DFT results

- NbW3S6Se2 [P3m1], neutral Nb vacancy, 48-atom cell: r2SCAN meta-GGA DOS near EF (about ±0.4 eV) 0.145 states/eV per atom
- MgTaPt2 [P4/mmm], (110) surface, 8.1 Å film: DFT (PBEsol) calculated band gap Eg 0.0 eV
- MgHg4SeTe4(010) slab [Imm2], 4.6 Å film: r2SCAN meta-GGA mean nearest-neighbour (NN) spacing 2.697 Å, vertical distance between the film's topmost and bottommost nuclei 3.338 Å, shortest nearest-neighbor distance 2.500 Å
- cesium rubidium manganese oxide Cs2RbMnO4 [Imm2], (100)-oriented surface, 15.7 Å film: HSE06 hybrid DFT electron affinity 1.6 eV